Relaxed structures from a DFT study of these cases:
- the reaction Cu* + THF(g) → Cu(THF)* at a top Cu atom (originally bonded to 3 Cl) on CuCl(110)
- the reaction Cu(THF)* + Cl* → Cu vacancy + CuCl(THF)(g) at a top Cu atom (originally bonded to 3 Cl) on CuCl(110)
- the reaction Cu* + Cl* → Cu vacancy + CuCl(g) at a top Cu atom (originally bonded to 3 Cl) on CuCl(110)
- the reaction Cu* + Cl* + THF(g) → Cu vacancy + CuCl(THF)(g) at a top Cu atom (originally bonded to 3 Cl) on CuCl(110)
- the etch reaction CuCl(s) + THF(g) → CuCl(THF)(g) of bulk CuCl (F-43m)
- a top Cu atom (originally bonded to 3 Cl) carrying 1 THF on CuCl(110)

They can include metastable forms and reference structures, such as a clean host or a free molecule. Learned potentials proposed many of the starting structures, and made any amorphous part.

A slab (C4Cl40Cu40H8O), relaxed in r2SCAN+rVV10 with the first 32 atoms held:
93
Lattice="13.0353 0 0 -4.3451 12.2898 0 0 0 27.5" pbc="T T F"
Cl 12.092 0.632 6
Cl 7.573 3.756 6.148
Cl -0.889 9.803 6.06
Cl 0.627 3.82 6.333
Cl 3.107 6.953 6.313
Cl 5.099 0.715 6.448
Cl 9.608 7.147 6.45
Cl 5.309 10.296 6.463
Cu 8.016 5.711 7.099
Cu 1.366 5.764 7.077
Cu 10.294 0.225 7.222
Cu 11.758 2.483 7.181
Cu 5.871 2.699 7.224
Cu 3.611 8.974 7.188
Cu -2.691 9.455 7.328
Cu -1.094 11.67 7.266
Cu 2.145 3.43 7.918
Cu 6.045 8.844 7.964
Cu 6.531 0.424 8.143
Cu -1.965 7.074 8.071
Cl 1.945 0.923 8.221
Cl 4.275 4.064 8.2
Cu 4.342 6.754 8.201
Cu 12.612 0.35 8.257
Cu 8.169 3.28 8.26
Cl 10.572 4.003 8.264
Cu -0.366 9.421 8.283
Cl 8.449 10.142 8.255
Cl 1.986 10.181 8.281
Cl 8.697 0.835 8.622
Cl 6.624 6.789 8.587
Cl 0.17 7.002 8.607
Cu 11.823 2.804 9.702
Cu 5.567 2.969 9.721
Cu 3.246 9.08 9.804
Cu -3.219 9.282 9.859
Cu -1.265 12.17 9.86
Cl 0.995 3.74 10.052
Cl 5.439 9.876 10.142
Cl 5.33 0.723 10.19
Cl 9.836 6.956 10.205
Cl 3.245 6.844 10.267
Cl 11.913 0.65 10.387
Cl 7.614 3.812 10.371
Cl -1.059 9.963 10.396
Cu 1.107 5.95 10.692
Cu 5.364 12.066 10.676
Cu 7.826 6.089 10.812
Cl 4.447 3.703 11.888
Cl 11.008 3.775 11.901
Cl 2.198 10.028 11.899
Cl 8.632 9.99 11.925
Cl 2.258 0.795 11.979
Cu 2.172 3.772 12.035
Cu 6.191 0.352 12.227
Cl 8.551 0.924 12.235
Cl -0.222 6.992 12.238
Cl 6.291 6.956 12.24
Cu 6.285 9.427 12.216
Cu 10.272 5.94 12.274
Cu 0.176 0.104 12.434
Cu 3.959 5.857 12.375
Cu 0.049 9.315 12.444
Cu 8.885 3.591 12.515
Cu 1.538 5.906 13.233
Cu 3.882 9.471 13.201
Cu 5.408 11.611 13.215
Cu 3.91 0.063 13.279
Cu -0.661 2.485 13.294
Cu -2.882 9.111 13.324
Cu 7.964 5.801 13.368
Cu 5.229 2.324 13.56
Cl 11.72 0.534 14.048
Cl 0.988 3.812 13.98
Cl 3.189 7.214 13.995
Cl 7.314 3.75 14.06
Cl 9.679 7.059 14.148
Cl -1.137 10.215 14.127
Cl 5.69 9.757 14.433
Cl 5.808 0.318 14.459
O 4.076 3.157 15.114
H 4.787 5.076 15.23
H 2.578 1.783 15.346
C 4.492 4.281 15.915
C 3.31 2.287 15.979
H 2.565 5.183 16.162
H 3.982 1.543 16.415
H 5.353 3.99 16.529
C 3.267 4.591 16.751
H 1.599 3.197 16.989
C 2.686 3.196 17.049
H 3.512 5.148 17.654
H 2.968 2.855 18.046

A slab (C4Cl40Cu40H8O), relaxed in r2SCAN+rVV10 with the first 32 atoms held:
93
Lattice="13.0353 0 0 -4.3451 12.2898 0 0 0 27.5" pbc="T T F"
Cl 12.092 0.632 6
Cl 7.573 3.756 6.148
Cl -0.889 9.803 6.06
Cl 0.627 3.82 6.333
Cl 3.107 6.953 6.313
Cl 5.099 0.715 6.448
Cl 9.608 7.147 6.45
Cl 5.309 10.296 6.463
Cu 8.016 5.711 7.099
Cu 1.366 5.764 7.077
Cu 10.294 0.225 7.222
Cu 11.758 2.483 7.181
Cu 5.871 2.699 7.224
Cu 3.611 8.974 7.188
Cu -2.691 9.455 7.328
Cu -1.094 11.67 7.266
Cu 2.145 3.43 7.918
Cu 6.045 8.844 7.964
Cu 6.531 0.424 8.143
Cu -1.965 7.074 8.071
Cl 1.945 0.923 8.221
Cl 4.275 4.064 8.2
Cu 4.342 6.754 8.201
Cu 12.612 0.35 8.257
Cu 8.169 3.28 8.26
Cl 10.572 4.003 8.264
Cu -0.366 9.421 8.283
Cl 8.449 10.142 8.255
Cl 1.986 10.181 8.281
Cl 8.697 0.835 8.622
Cl 6.624 6.789 8.587
Cl 0.17 7.002 8.607
Cu 11.805 2.791 9.716
Cu 5.545 2.965 9.735
Cu 3.253 9.049 9.778
Cu -3.213 9.332 9.864
Cu -1.306 12.133 9.866
Cl 0.996 3.723 10.059
Cl 5.431 9.897 10.13
Cl 5.302 0.726 10.183
Cl 9.842 6.965 10.177
Cl 3.254 6.828 10.269
Cl 11.888 0.63 10.388
Cl 7.601 3.826 10.366
Cl -1.054 9.937 10.394
Cu 1.112 5.925 10.695
Cu 5.298 12.084 10.711
Cu 7.835 6.099 10.808
Cl 4.436 3.701 11.898
Cl 11.024 3.868 11.885
Cl 2.236 10.024 11.869
Cl 2.272 0.769 11.983
Cl 8.633 9.94 11.97
Cu 2.151 3.722 12.056
Cu 6.075 0.474 12.249
Cl -0.194 7.036 12.215
Cu 6.265 9.477 12.2
Cl 8.48 0.926 12.265
Cu 10.458 6.228 12.266
Cl 6.313 6.982 12.255
Cu 0.178 0.208 12.446
Cu 8.894 3.909 12.449
Cu 3.9 5.814 12.397
Cu 0.171 9.511 12.538
Cu 1.494 5.867 13.249
Cu 3.891 9.461 13.206
Cu 5.357 11.63 13.229
Cu -0.717 2.547 13.271
Cu 8.143 6.223 13.321
Cu 9.732 8.528 13.262
Cu -0.562 11.91 13.252
Cu 5.507 2.647 13.693
Cl 11.686 0.572 14.016
Cl 0.99 3.793 14.018
Cl 3.155 7.227 13.96
Cl -1.414 9.922 14.028
Cl 7.412 3.967 14.06
Cl 5.536 0.476 14.389
Cl 5.698 9.773 14.434
Cl 9.982 6.716 14.497
O 4.242 3.453 15.2
H 4.928 5.38 15.326
H 2.816 2.006 15.441
C 4.63 4.583 16.006
C 3.501 2.57 16.073
H 2.692 5.465 16.219
H 4.202 1.878 16.549
H 5.483 4.302 16.637
C 3.386 4.878 16.821
H 1.728 3.463 16.985
C 2.81 3.476 17.102
H 3.607 5.436 17.73
H 3.044 3.146 18.114

A slab (C4Cl40Cu40H8O), relaxed in r2SCAN+rVV10 with the first 32 atoms held:
93
Lattice="13.0353 0 0 -4.3451 12.2898 0 0 0 27.5" pbc="T T F"
Cl 12.092 0.632 6
Cl 7.573 3.756 6.148
Cl -0.889 9.803 6.06
Cl 0.627 3.82 6.333
Cl 3.107 6.953 6.313
Cl 5.099 0.715 6.448
Cl 9.608 7.147 6.45
Cl 5.309 10.296 6.463
Cu 8.016 5.711 7.099
Cu 1.366 5.764 7.077
Cu 10.294 0.225 7.222
Cu 11.758 2.483 7.181
Cu 5.871 2.699 7.224
Cu 3.611 8.974 7.188
Cu -2.691 9.455 7.328
Cu -1.094 11.67 7.266
Cu 2.145 3.43 7.918
Cu 6.045 8.844 7.964
Cu 6.531 0.424 8.143
Cu -1.965 7.074 8.071
Cl 1.945 0.923 8.221
Cl 4.275 4.064 8.2
Cu 4.342 6.754 8.201
Cu 12.612 0.35 8.257
Cu 8.169 3.28 8.26
Cl 10.572 4.003 8.264
Cu -0.366 9.421 8.283
Cl 8.449 10.142 8.255
Cl 1.986 10.181 8.281
Cl 8.697 0.835 8.622
Cl 6.624 6.789 8.587
Cl 0.17 7.002 8.607
Cu 11.809 2.788 9.698
Cu 5.566 2.98 9.728
Cu 3.239 9.08 9.812
Cu -3.223 9.281 9.861
Cu -1.268 12.166 9.861
Cl 1.003 3.732 10.039
Cl 5.439 9.866 10.142
Cl 5.32 0.743 10.192
Cl 9.832 6.955 10.199
Cl 3.245 6.838 10.264
Cl 11.91 0.64 10.385
Cl 7.607 3.822 10.37
Cl -1.062 9.962 10.393
Cu 1.11 5.937 10.689
Cu 5.354 12.055 10.673
Cu 7.817 6.108 10.809
Cl 11.072 3.786 11.89
Cl 2.18 10.038 11.874
Cl 8.622 9.983 11.924
Cl 2.252 0.798 11.975
Cu 2.149 3.732 12.01
Cl 4.446 3.699 12
Cu 6.176 0.384 12.231
Cl 8.545 0.929 12.22
Cl -0.229 6.976 12.227
Cu 6.271 9.425 12.223
Cu 10.317 5.958 12.27
Cl 6.289 6.95 12.258
Cu 0.176 0.092 12.437
Cu 3.943 5.882 12.368
Cu 0.043 9.287 12.443
Cu 8.95 3.622 12.47
Cu 1.513 5.858 13.23
Cu 3.861 9.497 13.185
Cu 5.397 11.617 13.209
Cu 3.898 0.103 13.297
Cu -0.624 2.474 13.298
Cu -2.87 9.132 13.312
Cu 8.001 5.822 13.356
Cu 5.234 2.34 13.649
Cl 11.706 0.531 14.035
Cl 1.042 3.766 14.01
Cl 7.416 3.753 14.04
Cl 3.121 7.257 13.956
Cl 9.705 7.076 14.145
Cl -1.125 10.225 14.115
Cl 5.662 9.76 14.431
Cl 5.808 0.287 14.455
H 3.614 4.667 14.755
O 4.639 3.085 15.547
H 5.676 5.669 15.487
C 3.993 4.358 15.726
C 5.07 5.259 16.298
H 6.296 2.25 16.426
H 3.149 4.231 16.415
C 5.469 2.895 16.717
H 4.651 6.094 16.858
H 6.969 4.453 17.02
C 5.901 4.299 17.171
H 4.868 2.387 17.477
H 5.687 4.437 18.231

A slab (C4Cl40Cu40H8O), relaxed in r2SCAN+rVV10 with the first 32 atoms held:
93
Lattice="13.0353 0 0 -4.3451 12.2898 0 0 0 27.5" pbc="T T F"
Cl 12.092 0.632 6
Cl 7.573 3.756 6.148
Cl -0.889 9.803 6.06
Cl 0.627 3.82 6.333
Cl 3.107 6.953 6.313
Cl 5.099 0.715 6.448
Cl 9.608 7.147 6.45
Cl 5.309 10.296 6.463
Cu 8.016 5.711 7.099
Cu 1.366 5.764 7.077
Cu 10.294 0.225 7.222
Cu 11.758 2.483 7.181
Cu 5.871 2.699 7.224
Cu 3.611 8.974 7.188
Cu -2.691 9.455 7.328
Cu -1.094 11.67 7.266
Cu 2.145 3.43 7.918
Cu 6.045 8.844 7.964
Cu 6.531 0.424 8.143
Cu -1.965 7.074 8.071
Cl 1.945 0.923 8.221
Cl 4.275 4.064 8.2
Cu 4.342 6.754 8.201
Cu 12.612 0.35 8.257
Cu 8.169 3.28 8.26
Cl 10.572 4.003 8.264
Cu -0.366 9.421 8.283
Cl 8.449 10.142 8.255
Cl 1.986 10.181 8.281
Cl 8.697 0.835 8.622
Cl 6.624 6.789 8.587
Cl 0.17 7.002 8.607
Cu 11.832 2.806 9.711
Cu 5.546 2.871 9.696
Cu 3.277 8.959 9.695
Cu -3.194 9.35 9.858
Cu -1.219 12.225 9.879
Cl 0.984 3.767 10.028
Cl 5.411 9.908 10.126
Cl 5.347 0.676 10.244
Cl 9.857 6.988 10.175
Cl 3.296 6.797 10.32
Cl 11.831 0.639 10.369
Cl 7.576 3.822 10.371
Cl -1.05 9.986 10.391
Cu 1.128 5.967 10.695
Cu 5.264 12.094 10.742
Cu 7.851 6.105 10.784
Cl 4.339 3.682 11.801
Cl 11.063 3.927 11.839
Cl 2.161 0.868 11.921
Cl 2.291 9.924 11.903
Cl 8.624 9.991 11.942
Cu 2.034 3.654 12.081
Cl 6.347 7.014 12.242
Cl -0.142 7.107 12.223
Cu 6.267 9.479 12.181
Cl 8.391 0.812 12.324
Cu 8.93 4.096 12.34
Cu 10.556 6.319 12.266
Cu 0.096 0.233 12.423
Cu 1.736 12.126 12.398
Cu 0.175 9.756 12.564
Cu 3.984 5.674 12.661
Cu -0.803 2.553 13.246
Cu 1.503 5.868 13.232
Cu 9.718 8.592 13.24
Cu 8.231 6.394 13.3
Cu 3.946 9.351 13.267
Cu 5.354 11.591 13.265
Cu -0.684 12.042 13.304
Cu 5.364 3.575 13.763
Cl 11.655 0.587 14.045
Cl 0.898 3.817 14.027
Cl -1.456 10.05 14.022
Cl 5.281 1.04 14.114
Cl 7.584 4.162 14.068
Cl 3.193 7.154 14.079
Cl 10.081 6.826 14.499
Cl 5.77 9.746 14.451
H 3.081 2.85 15.697
O 4.911 3.831 15.725
H 3.02 4.625 15.85
C 3.536 3.722 16.176
H 6.492 2.614 16.295
C 5.808 3.323 16.758
H 6.374 4.175 17.144
H 4.684 1.665 17.549
C 3.632 3.551 17.677
C 4.899 2.705 17.805
H 2.748 3.07 18.095
H 3.765 4.52 18.164
H 5.341 2.734 18.8

A molecule (C4ClCuH8O), relaxed in r2SCAN+rVV10:
15
C4ClCuH8O
Cu 0.696 -2.379 1.166
Cl 1.2 -4.25 1.785
O 0.235 -0.643 0.603
C 1.13 0.093 -0.27
C 0.418 1.422 -0.5
C -1.076 1.111 -0.235
C -1.1 -0.375 0.102
H 2.085 0.164 0.246
H 1.255 -0.476 -1.196
H 0.78 2.177 0.196
H 0.593 1.787 -1.511
H -1.445 1.7 0.603
H -1.704 1.326 -1.099
H -1.795 -0.658 0.89
H -1.271 -0.999 -0.78
